Relaxed structures from a DFT study of interstitial C near the interface of Al2O3 on 4H-SiC(0001)

They can include metastable forms and reference structures, such as a clean host or a free molecule. Learned potentials proposed many of the starting structures, and made any amorphous part.

A periodic cell (Al50C76H4O81Si75, charge -1, net moment 1 μB), relaxed in HSE06:
286
Lattice="11.0974 0 0 -0.4268 11.0892 0 0.2194 0.2714 24.2736" pbc="T T T"
C 8.147 0.782 0.129
C 10.298 3.066 0.221
C 7.286 3.732 0.218
C 4.253 4.422 0.184
C 6.455 6.64 0.23
C 0.406 8.191 0.217
C 5.557 9.612 0.188
C 0.026 0.074 0.289
C 5.146 1.5 0.323
C 3.398 7.503 0.269
C 8.65 8.896 0.256
C 2.556 10.467 0.268
C 2.186 2.321 0.372
C 1.262 5.219 0.371
C 9.431 5.961 0.433
Si 6.457 0.248 0.811
Si 8.579 2.505 0.794
Si 5.58 3.252 0.847
Si 4.709 6.175 0.768
Si 6.865 8.385 0.794
Si 0.431 1.823 0.884
Si 7.703 5.432 0.907
Si 1.675 6.998 0.868
Si 3.89 9.194 0.9
Si 0.845 9.883 0.886
Si 8.971 10.665 0.859
Si 3.461 1.056 0.984
Si 2.607 4.037 1.007
Si 9.885 7.682 0.993
Si 10.678 4.721 1.055
C 6.446 0.276 2.728
C 8.578 2.501 2.727
C 4.711 6.205 2.705
C 6.884 8.418 2.713
C 3.449 1.037 2.828
C 0.468 1.782 2.779
C 5.58 3.248 2.752
C 7.71 5.45 2.791
C 1.728 6.945 2.774
C 9.859 7.685 2.846
C 3.866 9.185 2.775
C 0.892 9.905 2.776
C 9 10.647 2.756
C 2.595 4.003 2.851
C 10.696 4.719 2.886
Si 1.734 0.537 3.421
Si 9.848 1.281 3.396
Si 6.872 2.007 3.367
Si 3.891 2.767 3.437
Si 8.975 4.212 3.434
Si 5.996 4.975 3.388
Si 3.024 5.738 3.417
Si 8.138 7.182 3.407
Si 5.163 7.927 3.354
Si 2.164 8.669 3.409
Si 10.277 9.42 3.417
Si 7.295 10.14 3.377
Si 4.321 10.889 3.413
Si 0.888 3.488 3.464
Si 0.039 6.455 3.462
C 1.743 0.531 5.307
C 9.856 1.277 5.295
C 6.868 2.005 5.272
C 3.887 2.752 5.317
C 0.897 3.484 5.337
C 8.993 4.219 5.318
C 6.005 4.971 5.283
C 3.028 5.716 5.308
C 0.041 6.445 5.335
C 8.143 7.184 5.295
C 5.162 7.922 5.261
C 2.171 8.66 5.299
C 10.282 9.414 5.301
C 7.295 10.137 5.274
C 4.31 10.882 5.296
Si 6.445 0.279 5.91
Si 3.455 1.024 5.93
Si 0.467 1.758 5.945
Si 8.567 2.496 5.93
Si 5.6 3.244 5.92
Si 2.607 3.985 5.942
Si 7.715 5.46 5.922
Si 4.738 6.204 5.92
Si 1.748 6.938 5.945
Si 9.852 7.685 5.927
Si 6.864 8.415 5.912
Si 3.883 9.151 5.913
Si 0.892 9.891 5.929
Si 8.998 10.639 5.919
Si 10.707 4.715 5.95
C 6.439 0.268 7.788
C 3.458 1.019 7.809
C 0.477 1.753 7.828
C 8.567 2.493 7.814
C 5.607 3.243 7.803
C 2.611 3.974 7.823
C 10.714 4.71 7.831
C 7.731 5.461 7.798
C 4.744 6.196 7.804
C 1.749 6.922 7.824
C 9.857 7.684 7.801
C 6.866 8.409 7.793
C 3.881 9.144 7.798
C 0.897 9.878 7.806
C 9 10.636 7.799
Si 8.13 0.762 8.438
Si 5.175 1.511 8.427
Si 10.277 2.977 8.449
Si 4.322 4.468 8.442
Si 9.435 5.965 8.442
Si 6.455 6.683 8.447
Si 3.458 7.419 8.441
Si 8.569 8.909 8.434
Si 5.587 9.631 8.443
Si 2.602 10.38 8.44
Si 10.718 11.108 8.438
Si 2.191 2.251 8.47
Si 7.309 3.752 8.455
Si 1.332 5.194 8.469
Si 0.467 8.153 8.454
C 8.106 0.751 10.323
C 5.182 1.518 10.291
C 10.266 2.964 10.33
C 4.329 4.458 10.327
C 9.458 5.983 10.308
C 6.468 6.673 10.327
C 3.451 7.4 10.325
C 0.477 8.136 10.349
C 8.565 8.915 10.309
C 5.574 9.61 10.331
C 2.601 10.376 10.322
C 10.724 11.091 10.317
C 2.205 2.249 10.386
C 7.323 3.775 10.361
C 1.342 5.17 10.371
Si 0.473 1.735 10.919
Si 8.54 2.472 10.9
Si 5.62 3.236 10.917
Si 10.698 4.712 10.934
Si 4.763 6.188 10.93
Si 3.865 9.117 10.922
Si 8.988 10.638 10.898
Si 6.39 0.241 10.984
Si 3.5 1.002 10.96
Si 2.648 3.972 11.003
Si 7.791 5.519 11.023
Si 1.753 6.891 10.965
Si 9.848 7.707 10.965
Si 6.863 8.393 10.98
Si 0.906 9.857 10.958
H 0.476 1.681 12.396
H 4.743 6.183 12.416
O 8.404 2.388 12.546
O 10.623 4.724 12.517
O 9.057 10.737 12.528
O 6.156 0.174 12.59
O 3.659 0.961 12.584
O 5.641 3.219 12.571
O 1.847 6.864 12.625
O 9.722 7.908 12.615
O 6.891 8.25 12.576
O 3.726 9.15 12.571
O 0.883 9.673 12.603
O 2.847 4.042 12.68
O 8.034 5.702 12.652
Al 4.194 10.734 13.424
Al 8.084 7.425 13.567
Al 9.535 1.102 13.743
Al 9.406 4.285 13.689
Al 2.059 8.478 13.658
Al 10.063 9.467 13.681
Al 7.025 2.516 13.823
Al 4.197 3.075 13.751
Al 2.55 5.465 13.957
O 10.261 2.713 14.112
O 10.343 11.113 14.462
O 7.981 1.094 14.643
O 7.842 3.911 14.588
O 8.648 8.894 14.614
O 2.753 9.989 14.596
O 2.817 7.121 14.748
O 5.543 2.344 14.771
O 4.011 4.618 14.773
O 0.447 8.884 14.814
C 1.967 1.559 14.901
O 3.301 1.896 14.893
Al 0.961 10.796 14.875
O 1.252 4.633 14.981
Al 0.609 2.894 15.063
O 9.792 5.403 15.057
O 7.554 6.855 15.249
O 5.049 10.689 15.159
Al 7.06 0.219 15.808
Al 7.932 5.209 15.784
Al 0.143 5.565 16.021
Al 4.669 1.472 16.08
Al 3.78 9.717 16.105
Al 8.087 8.424 16.226
Al 4.491 4.492 16.459
Al 2.821 7.238 16.501
O 10.826 2.454 16.646
O 0.958 6.964 16.667
Al 0.326 8.664 16.679
O 0.47 10.623 16.701
O 6.29 4.483 16.805
O 4.518 8.092 16.811
O 2.292 8.944 16.923
O 7.304 10.061 16.879
O 6.329 1.387 16.976
O 3.408 11.223 17.064
O 4.152 2.885 17.198
O 9.637 8.455 17.189
O 8.932 5.158 17.329
O 3.261 5.622 17.304
Al 0.167 0.982 17.507
Al 6.767 2.965 17.709
O 0.358 4.736 17.653
O 7.249 7.492 17.725
Al 9.997 3.636 17.788
Al 1.88 10.517 17.875
O 8.464 2.715 18.132
Al 5.592 7.838 18.207
O 1.775 1.181 18.358
Al 1.892 5.193 18.428
Al 8.632 6.562 18.365
O 10.026 0.21 18.545
Al 3.285 2.128 18.52
O 0.526 9.061 18.665
Al 7.083 10.377 18.673
O 5.506 9.532 18.901
Al 9.856 9.109 19.011
O 2.381 3.575 19.2
O 10.575 2.697 19.276
Al 9.108 1.531 19.409
O 6.12 3.497 19.391
O 2.617 10.07 19.401
O 4.555 1.215 19.518
O 5.335 6.498 19.519
O 9.783 7.293 19.47
O 7.336 0.857 19.587
O 8.144 9.356 19.618
O 1.677 6.451 19.709
Al 4.253 10.503 19.681
O 8.109 5.56 19.758
Al 1.746 8.441 19.843
Al 6.455 5.152 19.937
Al 1.006 2.843 20.079
Al 5.892 2.071 20.459
O 3.368 8.168 20.584
Al 9.392 6.306 20.936
O 10.173 9.73 20.966
O 1.485 1.381 21.051
Al 4.394 6.915 21.053
O 9.584 1.191 21.219
O 0.683 4.173 21.2
Al 1.477 5.814 21.433
Al 8.485 9.208 21.413
Al 11.116 0.294 21.499
O 1.34 9.058 21.543
O 4.482 10.341 21.451
O 4.399 2.572 21.635
O 3.403 5.495 21.621
O 8.246 7.42 21.725
O 7.173 2.356 21.811
O 6.433 5.166 21.783
O 10.985 6.833 21.759
O 5.694 7.887 21.868
O 9.225 4.698 22.017
Al 2.999 9.342 22.038
O 7.24 10.371 21.988
Al 2.963 1.454 22.12
Al 8.225 0.957 22.383
Al 7.632 3.97 22.521
Al -0.039 8.519 22.542
Al 5.721 9.606 22.492
Al 3.911 4.074 22.623
Al 6.853 6.795 22.573
Al 10.823 4.206 22.727
O 2.723 10.969 23.044
O 3.499 8.063 23.134
O 9.338 9.14 23.134
O 0.354 0.331 23.151
O 2.58 2.814 23.195
O 1.208 5.255 23.233
H 5.339 1.769 23.503
H 9.706 6.276 23.619

A periodic cell (Al50C76H4O81Si75, charge -2), relaxed in HSE06:
286
Lattice="11.0974 0 0 -0.4268 11.0892 0 0.2194 0.2714 24.2736" pbc="T T T"
C 8.188 0.788 0.142
C 7.334 3.741 0.229
C 4.306 4.458 0.197
C 6.488 6.669 0.219
C 0.434 8.198 0.216
C 5.583 9.638 0.212
C 0.041 0.132 0.287
C 5.192 1.539 0.348
C 10.339 3.097 0.264
C 3.435 7.564 0.332
C 8.683 8.926 0.262
C 2.624 10.518 0.306
C 2.244 2.359 0.372
C 1.3 5.25 0.379
C 9.467 5.989 0.435
Si 6.497 0.274 0.812
Si 8.623 2.518 0.805
Si 4.748 6.218 0.773
Si 6.897 8.418 0.789
Si 0.88 9.922 0.823
Si 0.481 1.86 0.893
Si 5.628 3.289 0.862
Si 7.738 5.459 0.893
Si 1.704 7.033 0.875
Si 9.01 10.694 0.886
Si 3.507 1.102 1.014
Si 2.654 4.078 0.998
Si 9.919 7.711 0.99
Si 3.927 9.247 0.951
Si 10.716 4.757 1.066
C 6.479 0.325 2.74
C 8.614 2.543 2.738
C 4.745 6.258 2.715
C 6.915 8.463 2.717
C 0.92 9.963 2.747
C 0.51 1.838 2.79
C 5.617 3.3 2.767
C 7.742 5.497 2.787
C 1.762 6.999 2.783
C 9.889 7.732 2.847
C 3.903 9.247 2.817
C 9.027 10.69 2.778
C 3.487 1.1 2.853
C 2.631 4.059 2.851
C 10.73 4.772 2.896
Si 1.768 0.59 3.413
Si 9.886 1.33 3.396
Si 6.906 2.057 3.371
Si 3.925 2.829 3.443
Si 9.008 4.263 3.43
Si 6.029 5.03 3.388
Si 3.057 5.794 3.416
Si 8.168 7.231 3.401
Si 5.195 7.982 3.364
Si 2.192 8.731 3.404
Si 10.313 9.47 3.408
Si 7.323 10.188 3.382
Si 4.357 10.951 3.429
Si 0.926 3.545 3.464
Si 0.072 6.51 3.46
C 1.773 0.596 5.302
C 9.887 1.341 5.295
C 6.897 2.072 5.277
C 3.916 2.825 5.324
C 0.928 3.551 5.339
C 9.021 4.285 5.316
C 6.034 5.039 5.286
C 3.057 5.784 5.309
C 0.071 6.512 5.334
C 8.169 7.247 5.292
C 5.189 7.988 5.271
C 2.197 8.73 5.299
C 10.315 9.477 5.296
C 7.321 10.2 5.279
C 4.341 10.954 5.31
Si 6.475 0.349 5.909
Si 3.482 1.095 5.924
Si 0.497 1.825 5.934
Si 8.596 2.564 5.922
Si 5.628 3.316 5.919
Si 2.635 4.058 5.942
Si 10.735 4.785 5.942
Si 7.743 5.527 5.919
Si 4.764 6.272 5.92
Si 1.776 7.008 5.941
Si 9.877 7.75 5.914
Si 6.891 8.48 5.909
Si 3.91 9.224 5.913
Si 0.922 9.962 5.922
Si 9.028 10.703 5.908
C 6.467 0.354 7.785
C 3.48 1.103 7.804
C 0.503 1.831 7.815
C 8.594 2.571 7.805
C 5.631 3.326 7.804
C 2.634 4.059 7.825
C 10.737 4.789 7.821
C 7.753 5.538 7.798
C 4.764 6.275 7.802
C 1.773 7.005 7.821
C 9.876 7.757 7.784
C 6.889 8.488 7.787
C 3.908 9.233 7.802
C 0.926 9.965 7.796
C 9.027 10.709 7.788
Si 11.168 0.099 8.425
Si 8.164 0.842 8.421
Si 5.196 1.596 8.412
Si 10.305 3.057 8.429
Si 4.345 4.553 8.442
Si 9.458 6.04 8.438
Si 6.473 6.764 8.438
Si 3.484 7.509 8.44
Si 0.481 8.243 8.425
Si 8.593 8.982 8.421
Si 5.621 9.721 8.436
Si 2.627 10.47 8.44
Si 2.212 2.336 8.453
Si 7.334 3.828 8.451
Si 1.347 5.279 8.467
C 8.147 0.838 10.304
C 5.197 1.614 10.276
C 10.294 3.046 10.3
C 4.347 4.551 10.337
C 9.472 6.058 10.306
C 6.475 6.764 10.309
C 3.474 7.516 10.321
C 0.474 8.248 10.291
C 8.585 8.99 10.291
C 5.621 9.727 10.324
C 2.626 10.49 10.335
C 10.742 11.181 10.301
C 2.219 2.351 10.364
C 7.348 3.849 10.362
C 1.343 5.273 10.374
Si 6.436 0.365 10.946
Si 3.511 1.127 10.946
Si 0.491 1.821 10.893
Si 8.586 2.55 10.886
Si 5.646 3.325 10.912
Si 10.696 4.782 10.946
Si 4.775 6.294 10.932
Si 1.747 7.028 10.917
Si 9.867 7.783 10.945
Si 3.916 9.241 10.919
Si 0.92 9.947 10.943
Si 9.015 10.702 10.883
Si 2.649 4.078 10.976
Si 7.79 5.605 11.012
Si 6.887 8.479 10.975
H 0.506 1.769 12.366
H 4.757 6.279 12.417
O 8.491 2.426 12.539
O 10.542 4.668 12.521
O 1.718 7.083 12.524
O 3.902 9.362 12.539
O 9.065 10.746 12.515
O 6.243 0.471 12.579
O 3.678 1.221 12.617
O 5.65 3.239 12.575
O 7.946 5.786 12.623
O 9.731 7.94 12.591
O 6.912 8.34 12.568
O 0.895 9.778 12.574
O 2.841 4.072 12.665
Al 4.289 10.892 13.43
Al 8.062 7.414 13.549
Al 4.112 2.932 13.563
Al 9.567 1.029 13.747
Al 6.927 2.305 13.715
Al 9.412 4.025 13.699
Al 1.919 8.467 13.659
Al 10.07 9.435 13.695
Al 2.62 5.259 14.134
O 10.37 2.565 14.151
O 10.415 11.081 14.433
O 7.769 3.733 14.519
O 2.722 10.089 14.503
O 7.983 1.002 14.595
O 5.199 1.957 14.614
O 2.794 6.99 14.615
O 8.624 8.867 14.619
O 0.427 8.823 14.728
O 3.997 4.305 14.834
Al 1.049 10.915 14.848
O 2.004 1.535 14.896
O 1.283 4.414 15.022
Al 0.721 2.671 15.129
O 9.784 5.119 15.084
O 5.151 10.574 15.062
O 7.657 6.728 15.222
Al 7.969 5.038 15.743
Al 6.714 11.14 15.768
Al 3.851 9.609 15.93
Al 0.143 5.4 16.018
Al 4.789 1.328 16.217
Al 8.081 8.287 16.238
Al 2.868 7.163 16.384
O 4.687 8.119 16.416
O 0.887 6.875 16.489
Al 4.589 4.394 16.554
Al 0.31 8.559 16.57
O 0.575 10.567 16.615
O 10.981 2.25 16.687
O 6.387 4.245 16.741
O 2.318 8.853 16.68
O 6.441 1.316 16.889
O 7.335 9.94 16.877
O 3.503 11.064 16.987
O 9.648 8.404 17.143
O 4.106 2.693 17.162
O 8.888 4.954 17.355
C 3.41 5.671 17.484
Al 0.287 0.808 17.607
O 0.35 4.575 17.622
Al 6.931 2.839 17.725
O 7.163 7.316 17.693
Al 10.068 3.444 17.808
Al 1.971 10.282 17.798
Al 5.364 7.624 18.037
O 8.59 2.466 18.136
O 3.523 7.063 18.319
O 1.908 0.878 18.413
Al 1.899 4.92 18.434
Al 8.525 6.364 18.38
O 0.64 8.824 18.538
Al 3.298 1.967 18.569
O 9.728 11.06 18.552
Al 7.063 10.144 18.659
O 5.496 9.323 18.849
Al 9.928 8.934 18.992
O 2.355 3.331 19.249
O 2.816 9.626 19.207
O 10.677 2.479 19.289
Al 2.08 7.893 19.28
Al 9.216 1.257 19.431
O 6.213 3.345 19.368
O 9.755 7.12 19.39
O 7.349 0.67 19.545
O 4.601 1.063 19.523
O 8.17 9.209 19.592
Al 4.304 10.354 19.616
O 1.536 6.147 19.66
O 5.421 6.362 19.65
O 8.114 5.394 19.817
Al 6.456 5.003 20.013
Al 1.015 2.715 20.235
Al 6.012 1.918 20.438
Al 9.418 6.242 20.926
O 10.183 9.446 20.923
Al 4.311 6.847 20.987
O 2.834 7.843 20.953
O 1.626 1.282 21.12
O 9.689 0.862 21.162
O 0.715 4.094 21.269
Al 1.521 5.806 21.427
Al 8.459 9.122 21.381
O 4.387 10.118 21.369
O 4.537 2.521 21.631
O 3.436 5.394 21.619
Al -0.131 11.053 21.577
O 11.036 6.847 21.728
O 8.238 7.335 21.73
O 7.321 2.24 21.782
O 6.453 5.014 21.854
O 5.601 7.767 21.87
O 1.155 9.722 21.943
O 9.284 4.661 22.049
O 7.179 10.25 21.997
Al 3.101 1.464 22.145
Al 2.847 9.361 22.071
Al 8.362 0.805 22.381
Al 7.713 3.871 22.531
Al 6.819 6.712 22.547
Al -0.061 8.501 22.505
Al 5.61 9.489 22.527
Al 4.048 4.051 22.621
Al 10.874 4.191 22.77
O 9.345 9.152 23.133
O 2.952 11.077 23.124
O 11.169 0.6 23.177
O 2.692 2.837 23.199
O 1.225 5.291 23.249
O 3.618 8.322 23.254
H 5.386 1.804 23.529
H 9.745 6.299 23.621

A periodic cell (Al50C76H4O81Si75, charge -3, net moment 1 μB), relaxed in HSE06:
286
Lattice="11.0974 0 0 -0.4268 11.0892 0 0.2194 0.2714 24.2736" pbc="T T T"
C 8.186 0.813 0.144
C 7.338 3.764 0.231
C 4.31 4.491 0.173
C 6.479 6.702 0.171
C 0.434 8.228 0.214
C 5.594 9.671 0.227
C 0.03 0.175 0.283
C 5.196 1.567 0.346
C 10.352 3.14 0.252
C 3.456 7.6 0.333
C 8.679 8.951 0.264
C 2.621 10.563 0.304
C 2.249 2.401 0.356
C 1.312 5.296 0.377
C 9.469 6.021 0.429
Si 4.754 6.245 0.75
Si 6.499 0.3 0.811
Si 8.634 2.546 0.792
Si 5.629 3.318 0.847
Si 6.894 8.447 0.777
Si 0.876 9.959 0.801
Si 0.487 1.9 0.88
Si 7.735 5.492 0.862
Si 1.713 7.074 0.855
Si 3.93 9.288 0.939
Si 9.006 10.722 0.884
Si 3.508 1.141 1.004
Si 2.663 4.115 0.981
Si 9.921 7.739 0.984
Si 10.724 4.793 1.055
C 6.482 0.353 2.741
C 8.621 2.568 2.731
C 4.75 6.284 2.702
C 6.917 8.483 2.713
C 0.92 9.992 2.735
C 3.49 1.13 2.848
C 0.515 1.866 2.782
C 5.619 3.328 2.759
C 2.636 4.087 2.841
C 7.743 5.525 2.769
C 1.773 7.031 2.771
C 9.893 7.757 2.844
C 3.906 9.281 2.816
C 9.028 10.713 2.778
C 10.737 4.802 2.889
Si 1.771 0.616 3.402
Si 9.89 1.354 3.386
Si 6.91 2.083 3.36
Si 3.928 2.856 3.435
Si 9.012 4.29 3.414
Si 6.033 5.056 3.375
Si 3.063 5.821 3.403
Si 0.081 6.538 3.449
Si 8.172 7.254 3.392
Si 5.196 8.009 3.352
Si 2.197 8.761 3.393
Si 10.317 9.495 3.399
Si 7.324 10.21 3.374
Si 4.36 10.98 3.422
Si 0.931 3.572 3.452
C 1.777 0.614 5.294
C 9.891 1.359 5.288
C 6.902 2.093 5.27
C 3.919 2.845 5.319
C 0.933 3.571 5.331
C 9.026 4.306 5.306
C 6.039 5.059 5.278
C 3.061 5.805 5.301
C 0.079 6.532 5.327
C 8.175 7.264 5.287
C 5.193 8.006 5.264
C 2.201 8.75 5.293
C 10.32 9.495 5.29
C 7.325 10.218 5.274
C 4.345 10.975 5.305
Si 6.48 0.367 5.899
Si 3.485 1.113 5.915
Si 0.502 1.842 5.923
Si 8.601 2.583 5.911
Si 5.632 3.335 5.91
Si 2.639 4.079 5.934
Si 10.741 4.804 5.931
Si 7.748 5.544 5.911
Si 4.768 6.29 5.913
Si 1.783 7.028 5.936
Si 9.883 7.767 5.907
Si 6.896 8.497 5.9
Si 3.915 9.242 5.904
Si 0.926 9.98 5.914
Si 9.033 10.719 5.899
C 6.475 0.366 7.776
C 3.485 1.112 7.795
C 0.507 1.841 7.804
C 8.599 2.584 7.796
C 5.634 3.337 7.797
C 2.638 4.074 7.819
C 10.743 4.803 7.813
C 7.758 5.548 7.793
C 4.767 6.287 7.799
C 1.78 7.02 7.821
C 9.882 7.767 7.78
C 6.895 8.499 7.78
C 3.915 9.245 7.795
C 0.931 9.976 7.789
C 9.034 10.719 7.782
Si 0.078 0.108 8.421
Si 8.172 0.851 8.41
Si 5.201 1.604 8.401
Si 2.216 2.347 8.439
Si 10.312 3.068 8.417
Si 7.337 3.837 8.445
Si 4.35 4.563 8.441
Si 9.463 6.05 8.433
Si 6.477 6.776 8.431
Si 3.492 7.524 8.442
Si 0.486 8.257 8.426
Si 8.599 8.991 8.416
Si 5.628 9.733 8.429
Si 2.63 10.476 8.433
Si 1.351 5.293 8.465
C 8.16 0.84 10.29
C 5.202 1.611 10.263
C 2.225 2.353 10.342
C 10.304 3.05 10.285
C 4.353 4.554 10.338
C 9.474 6.06 10.302
C 6.478 6.77 10.298
C 3.486 7.531 10.328
C 0.478 8.256 10.294
C 8.592 8.991 10.286
C 5.634 9.735 10.317
C 2.628 10.486 10.323
C 10.752 11.184 10.299
C 7.35 3.848 10.359
C 1.346 5.282 10.376
Si 6.451 0.371 10.933
Si 3.51 1.116 10.915
Si 0.501 1.826 10.882
Si 8.599 2.55 10.87
Si 5.647 3.317 10.913
Si 10.696 4.782 10.946
Si 4.781 6.299 10.932
Si 1.756 7.041 10.92
Si 9.872 7.783 10.946
Si 3.932 9.264 10.934
Si 9.026 10.701 10.878
Si 2.649 4.077 10.972
Si 7.788 5.607 11.004
Si 6.895 8.482 10.972
Si 0.929 9.95 10.964
H 0.527 1.781 12.353
H 4.772 6.281 12.416
O 8.511 2.404 12.518
O 10.514 4.643 12.517
O 1.729 7.107 12.521
O 3.958 9.43 12.543
O 9.078 10.723 12.508
O 6.289 0.5 12.574
O 3.658 1.187 12.578
O 5.645 3.174 12.576
O 2.825 4.03 12.649
O 7.915 5.787 12.611
O 9.734 7.92 12.591
O 6.915 8.338 12.564
O 0.913 9.787 12.597
Al 4.083 2.804 13.518
Al 4.341 10.93 13.492
Al 8.036 7.382 13.561
Al 6.948 2.218 13.654
Al 9.417 3.946 13.699
Al 1.927 8.409 13.715
Al 10.063 9.377 13.724
Al 9.583 0.965 13.76
O 10.389 2.496 14.135
Al 2.664 5.158 14.185
O 7.758 3.666 14.486
O 10.395 11.01 14.472
O 7.987 0.942 14.573
O 5.107 1.712 14.558
O 2.821 6.909 14.633
O 8.608 8.818 14.628
O 2.73 9.976 14.574
O 0.434 8.78 14.748
O 4.04 4.137 14.753
O 1.99 1.446 14.869
Al 1.045 10.823 14.853
O 1.29 4.339 15.017
Al 0.732 2.605 15.131
O 9.783 5.023 15.089
O 5.181 10.43 15.108
O 7.658 6.671 15.224
Al 7.952 4.969 15.737
Al 6.746 11.062 15.755
Al 0.144 5.332 16.014
Al 3.856 9.49 16.005
Al 4.796 1.165 16.239
Al 8.091 8.241 16.273
O 0.878 6.813 16.446
Al 2.908 7.055 16.431
Al 4.581 4.188 16.473
O 4.635 7.983 16.559
Al 0.332 8.492 16.618
O 0.598 10.506 16.625
O 10.989 2.231 16.687
O 6.383 4.123 16.688
O 2.327 8.736 16.828
O 6.46 1.225 16.865
O 7.398 9.917 16.88
O 4.138 2.535 17.147
O 9.668 8.379 17.144
O 3.518 10.929 17.051
O 8.861 4.933 17.349
C 3.356 5.396 17.259
Al 0.293 0.773 17.575
O 0.339 4.563 17.637
Al 6.937 2.75 17.706
O 7.191 7.331 17.711
Al 10.063 3.44 17.818
Al 1.943 10.258 17.867
O 8.609 2.423 18.073
Al 5.372 7.625 18.195
O 1.897 0.901 18.367
Al 1.917 4.941 18.425
Al 8.518 6.332 18.394
Al 3.288 1.965 18.596
O 0.606 8.822 18.575
Al 7.081 10.201 18.649
O 9.735 11.078 18.552
O 5.516 9.441 18.815
Al 9.904 8.924 19.004
O 3.747 7.596 19.105
O 10.637 2.532 19.338
O 2.361 3.339 19.262
O 6.248 3.279 19.341
Al 9.228 1.276 19.432
O 9.722 7.126 19.402
O 2.62 9.819 19.446
O 7.38 0.713 19.547
O 4.6 1.055 19.546
O 5.559 6.216 19.534
Al 2.036 8.01 19.451
O 1.553 6.203 19.609
O 8.161 9.239 19.588
Al 4.251 10.331 19.631
O 8.195 5.306 19.828
Al 6.536 4.903 20.007
Al 0.999 2.789 20.251
Al 6.018 1.891 20.44
Al 4.234 6.864 20.672
Al 9.402 6.239 20.94
O 10.166 9.442 20.933
O 1.59 1.339 21.132
O 9.661 0.845 21.164
O 0.73 4.189 21.254
O 2.485 7.762 21.259
Al 1.569 5.984 21.419
Al 8.421 9.12 21.376
O 4.33 10.068 21.375
O 3.472 5.411 21.504
O 4.539 2.542 21.621
Al -0.174 11.102 21.593
O 10.968 6.864 21.747
O 8.176 7.332 21.7
O 7.313 2.23 21.799
O 6.463 4.966 21.841
O 5.496 7.713 21.755
O 7.122 10.222 22.005
Al 3.088 1.51 22.129
O 9.286 4.67 22.082
Al 2.766 9.392 22.095
O 1.085 9.834 22.053
Al 8.329 0.779 22.381
Al 7.729 3.863 22.54
Al 6.727 6.7 22.468
Al -0.094 8.531 22.49
Al 5.513 9.413 22.546
Al 4.058 4.112 22.556
Al 10.909 4.269 22.752
O 9.32 9.159 23.134
O 2.952 11.14 23.129
O 11.085 0.662 23.189
O 2.693 2.887 23.186
O 1.261 5.359 23.242
O 3.749 8.543 23.316
H 5.382 1.831 23.528
H 9.753 6.337 23.615
